PBE0-D3(BJ)/SMD//B3LYP-D4 predicts that H₂O₂ attack on the Ge-O bond of Ge(OH)₃-OH in water, with the O-O bond of H₂O₂ kept intact (with 3 extra explicit water molecules and 1 M etchant, via an associative route) (remark: this method missed its lab check; the change with temperature is unreliable) has a log10 of the Eyring rate constant per bond (s⁻¹) at 80 °C and 1 M etchant of 3.7.

PBEsol on r²SCAN+rVV10 geometries gives an isolated slab with 6 metal-atom layers built from bulk ferroelectric Pca21 ZrO₂ in the (100) orientation (c as the polar axis, adsorbate-free 1×2 supercell of area 51 Å² containing 2 Dy_Zr and 1 V_O, dopants in the first cation layer from the surface) (remark: not checked against measurements; the doped film is only metastable) a ΔE_sol per Dy, C-type Dy₂O₃ → m-ZrO₂ of 0.155 eV per Dy and a doping-induced change in the vacuum level difference (dopant-side surface minus opposite surface) of -1.00 eV.

DFT-HSE06 predicts that the Cu_{Ge} defect in rutile germanium dioxide (charge +1, spin 2, about C2v symmetry, nucleus: O with 3 Ge at 1.87 to 1.90 Å, 4.34 Å from the atom with the most spin, mean of 2 alike) has a ¹⁷O HFC principal value A_ii (lowest in magnitude) of -0.77 MHz, an oxygen-17 hyperfine interaction tensor eigenvalue with the middle absolute value of -0.80 MHz, a largest-magnitude principal value of the ¹⁷O hyperfine tensor of -3.32 MHz and a core spin-polarisation contribution to A_iso(¹⁷O) of 0.62 MHz.

DFT-r2SCAN predicts that a nearest-neighbor Au_{Si}–Ge_{Si} pair in diamond cubic silicon in Fd3̄m (spin magnetic moments of 3 and 2 μB in charge states 0 and -1, respectively, metastable in charge state -1) (remark: the spin is unsure; the pair isn't bound at some charges; such energies were too low in their lab check) has a classical (Franck-Condon) emission energy for radiative electron capture at charge 0 of 0.14 eV, a vertical defect-to-conduction-band transition energy, initial charge -1 of 0.34 eV, a vertical emission energy for radiative capture of a hole by the defect in charge state -1 of 0.43 eV and an E_opt (vertical), hole photoionization to the valence band from charge 0 of 0.63 eV.

LC-ωPBE-D3(BJ)/SMD//B3LYP-D4 gives the aqueous cleavage of the Ge-N bond of GeF3-NHGe(OH)3 (a cluster model of the oxidised surface of a nitride of Ge) by H3PO4 (3 further explicit waters, etchant at 1 mol/L, associative path) (remark: this method missed its lab check; in ωB97M-V/SMD it lies below a neighboring minimum, so is no barrier from that side) a free energy of the Ge–O bond-forming transition state TS3 relative to the isolated reactants at 25 °C of -9.3 kJ mol⁻¹.

r²SCAN with half a core hole predicts that an O atom (neighbours Zn at 1.97 Å (which has 4 O), In at 2.09 Å (4 O), In at 2.16 Å (6 O), Zn at 2.23 Å (4 O); 2.84 Å from the defect) at an O vacancy (charge 0; the missing O was bonded to 3 In; nearest metals In at 2.0 Å, In at 2.3 Å, In at 2.6 Å, Zn at 3.2 Å and Zn at 3.3 Å) in amorphous indium-zinc oxide (1:1 In:Zn) (remark: such values missed their lab check; a learned potential made the glass; it may ionize in a larger cell) has an O K-edge XANES onset shift (same atom, with defect minus without) of -0.75 eV and an O K-edge XAS centroid shift vs. the same atom in the defect-free structure of -0.16 eV.

rev-vdW-DF2//r²SCAN+rVV10 predicts that the reaction SiCl4 → SiCl3* + Cl* (dissociative adsorption) on Co(0001) clean surface (lateral cell area of 0.84 nm²) (remark: not checked against measurements; other bonds change too) has a reaction energy relative to the separated reactants of -2.00 eV.

r²SCAN molecular dynamics gives a primary Hf recoil in hafnium oxide (HfO₂) (baddeleyite-type monoclinic phase, a < b < c, β = 99°, 7 O neighbours, 192 atoms at 0 K, PKA launched ≈3° from [001], at 31° to the closest bond vector, impact parameter 1.1 Å to the O atom 1.8 Å along the path) (remark: this method missed its lab check in oxides; from the kinematics of one head-on collision with a free atom) a minimum incident H ion energy to transfer the threshold displacement energy (any surviving defect) of 1670 eV, a minimum incident He ion energy to transfer the threshold displacement energy (any surviving defect) of 436 eV, a minimum incident B ion energy to transfer the threshold displacement energy (any surviving defect) of 174 eV, a minimum incident F ion energy to transfer the threshold displacement energy (any surviving defect) of 108 eV, a minimum incident Ar ion energy to transfer the threshold displacement energy (any surviving defect) of 62.6 eV and a minimum incident As ion energy to transfer the threshold displacement energy (any surviving defect) of 44.9 eV.

HSE06-D3(BJ)//r²SCAN+rVV10 gives a neutral As atom on N's site in AlN(0001̄) covered with H (H on 75% of the outermost-layer atoms, 1.00 nm² cell) (remark: includes a rearrangement of the surface; its k-points omit Γ, so the gap may be too wide) a theoretical gap of the thin slab with its surface states (with As in the top atomic layer (a covered site)) of 3.98 eV, a highest occupied level of the slab (with As in the top atomic layer (a covered site), relative to vacuum) of -4.92 eV, a lowest unoccupied level of the slab (with As in the top atomic layer (a covered site), relative to vacuum) of -0.93 eV, a theoretical gap of the thin slab with its surface states (with As in the top atomic layer (a threefold site)) of 4.16 eV, a highest occupied level of the slab (with As in the top atomic layer (a threefold site), relative to vacuum) of -5.04 eV and a lowest unoccupied level of the slab (with As in the top atomic layer (a threefold site), relative to vacuum) of -0.88 eV.

DFT-HSE06 predicts that V_Ga near the HfO₂/(0001)-oriented GaN interface (GaN (0001) Ga-face against HfO₂, interface 1, 0.9 Å into GaN, site bonded to 3 N + 1 O) (remark: one site in one model; includes a wider rearrangement of the stack; this method missed its lab check) has an effective correlation energy U_eff at charge state -1 of 0.17 eV.

ωB97M-V/SMD//B3LYP-D4 gives AlN cluster AlCl₂(H₂O)-NH₂, first transition state of aqueous Al-N bond oxidation by Br₂ (3 further explicit waters, etchant at 1 mol/L, multistep oxidation; at this point: N-Br forms) a Wiberg bond order between the central Al and the leaving N of 0.56, an IAO net charge q(Al) of the central atom of 1.19 e and a leaving-nitrogen IAO charge of -1.04 e.

PBEsol on r²SCAN geometries gives vacancy-mediated W diffusion in Al₃Ni₂ in P3̄m1 (on the Ni sublattice, in a pair with one Ni vacancy) (remark: not checked against measurements) a solute–vacancy binding energy (positive = attractive) of 0.86 eV.

DFT-HSE06 predicts that an AsGaIn≡As• centre near the interface of Al₂O₃ on As-terminated In₀.₅Ga₀.₅As(001) (1.3 Å into the In0.5Ga0.5As from interface 1, the upper As-terminated (001) face of In0.5Ga0.5As against Al2O3, total charge -1, reaction: As-H → bare As + H in a nearby bond) (remark: one path at one site in one model; the bonds that change differ from those named; an end point may not be fully relaxed; may include a change elsewhere in the stack; the path dips below its end; not checked against measurements) has an energy of the final state relative to the neutral passivated site alone and an electron at the conduction edge of In0.5Ga0.5As of 0.80 eV.

DFT-PBEsol predicts that Ti-vacancy-assisted migration of Ti-site Ni in hcp titanium (path: the lowest for long-range travel within one plane) has a migration barrier of 0.81 eV.

harmonic transition-state theory on rev-vdW-DF2 predicts that the dissociation of adsorbed C₂H₂ into adsorbed CHC and H on Al/Ir-terminated IrAl(110) with 15.6 preadsorbed Al atoms per nm² (lateral cell area: 1.02 nm²) (remark: this method missed its lab check on clean surfaces' barriers) has a log10(k_f/s⁻¹) at 200 °C of -3.9, a log10(k_f/s⁻¹) at 300 °C of -0.9, a log10(k_f/s⁻¹) at 400 °C of 1.2, a log10 of the reverse rate coefficient in s⁻¹ per surface site at 300 °C, for unit coverages of the reacting species of 5.7 and a log10 of the fraction of gas-phase collisions with the surface that lead to reaction at 300 °C of -0.1.

PBEsol (partly with r²SCAN force constants) + T-matrix and Boltzmann transport predicts that the As_{In} defect in zinc-blende indium phosphide (charge state +1, 1 unpaired electron, free-carrier scattering neglected, defect concentration 1 × 10²⁰ cm⁻³) (remark: the same calculation in r2SCAN missed its lab check on dopants that give free carriers; the defect's scattering is probably a little low; leaves out scattering by the defect's spin or reorientation; from a small supercell, whose images affect the defect strongly) has a mean defect scattering rate of 0.5 THz phonons of 0.17 ns⁻¹, a mean defect scattering rate of 1 THz phonons of 4.6 ns⁻¹, a mean defect scattering rate of 1.5 THz phonons of 54 ns⁻¹, a mean defect scattering rate of 2 THz phonons of 48 ns⁻¹ and a mean defect scattering rate of 3 THz phonons of 29 ns⁻¹.

DFT-r2SCAN predicts that a Ga atom (bonded to 4 O; 3.26 Å from the defect) at an O vacancy (charge +2; the missing O was bonded to 3 Ga; nearest metals Ga at 2.2 Å, Ga at 2.3 Å, Ga at 2.4 Å, Ga at 2.9 Å and Ga at 3.3 Å) in amorphous gallium-zinc oxide (5:1 Ga:Zn) (remark: such values missed their lab check; a learned potential made the glass) has a ⁷¹Ga quadrupole coupling constant (C_Q) of -20.9 MHz and a quadrupolar asymmetry parameter η_Q of 0.78.

r²SCAN+rVV10 predicts that P42/nmc-phase Hf₀.₂₅Zr₀.₇₅O₂ whose cation sites are 6.25% Y and whose O sites are 1.56% vacant, the vacancies compensating the dopant (relaxed lattice parameters and positions (zero stress), one Zr₂₃Hf₇Y₂O₆₃ SQS, no configurational averaging) (remark: not checked against measurements) has a theoretical bandgap energy (counting any defect levels) of 4.60 eV.

DFT-r2SCAN predicts that an O atom (bonded to 2 In and 1 Ga; 2.75 Å from the defect) at an O vacancy holding one H (charge +1; as H on metal; the missing O was bonded to 2 In and 1 Ga; nearest metals Ga at 1.7 Å, In at 2.1 Å, In at 2.3 Å, Ga at 3.4 Å and Ga at 3.5 Å) in amorphous indium-gallium oxide (1:2 In:Ga) (remark: not checked against measurements; a learned potential made the glass; without the cell's charged background, about 0.2 eV higher per unit of positive charge; with the core hole its sign may differ) has an initial-state oxygen 1s core-electron binding energy minus its mean value in the film without defects of -0.01 eV and an initial-state oxygen 1s core-electron binding energy minus that of the same atom without the defect of 0.18 eV.

RPBE//rev-vdW-DF2 gives SiH₃N(CH₃)₂* → SiH₂N(CH₃)₂* + H* on Br-precovered, Si-terminated tetragonal MoSi₂(112) (6.5 Br/nm²) (lateral cell area: 1.24 nm²) (remark: the surface itself rearranges; the layer rearranges into a higher form than its reference, and a lower one may exist; the layer has a lower arrangement that the search missed; the reactant is unbound in this method, so this means little) an activation barrier relative to the adsorbed reactant of 0.35 eV.

HSE06 (relaxed in HSE06) predicts that fluorine substituting for oxygen in amorphous In₂O₃ (replacing O that was bonded to In at 2.10, 2.18, 2.21 and 2.22 Å, Fermi energy at the conduction band edge, with respect to ½F₂ and ½O₂) (remark: a learned potential made the glass; not checked against measurements; one site in one model) has an E_form, charge state +1 of -1.53 eV.

rev-vdW-DF2 gives solid Hf(C14H25N2)2(NMe2)2 (C14H25N2 has SMILES CC(=NC1CCCCC1)[N-]C1CCCCC1) (molecular crystal, space group P21/c, Z = 4 in the primitive cell, hypothetical structure based on the Zr analogue) (remark: this method missed its lab check on differences between like compounds; this functional's sublimation energies depend on the pseudopotentials) a vibrationless sublimation energy Δ_subE at 0 K of 182.8 kJ mol⁻¹, a latent heat of sublimation at 298 K, estimated by subtracting 2RT from the static energy of 177.9 kJ mol⁻¹, a cohesive energy of the crystal relative to unrelaxed molecules of 192.1 kJ mol⁻¹ and a conformational energy change from the in-crystal to the relaxed gas-phase geometry of -9.3 kJ mol⁻¹.

rev-vdW-DF2 gives SiH₂Cl₂* → SiHCl₂* + H* on Cl-precovered Co/Si-terminated CoSi(100) (8.5 Cl/nm²) (lateral cell area: 1.17 nm²) (remark: this method missed its lab check on clean surfaces' barriers; the surface itself rearranges; getting through the layer probably has a higher barrier) a reverse activation energy relative to the separately adsorbed products of 0.01 eV.

HSE06-D3(BJ)//r²SCAN+rVV10 gives the reaction Hf(hfac)* + F* + Hhfac(g) → Hf(hfac)2* + HF(g) at a top Hf atom (originally bonded to 6 F; already out on the surface, 6.3 Å from its lattice site) on F-covered monoclinic HfO₂(1̄11), 18.3 F atoms/nm² (1.31 nm² cell of a rebuilt version of the surface) (remark: not checked against measurements; crowded by its periodic images; the surface has many rebuilt forms, and lower ones may exist; the surface is metastable, as it has a lower form) a ΔE_rxn for the ligand-uptake step of -0.94 eV.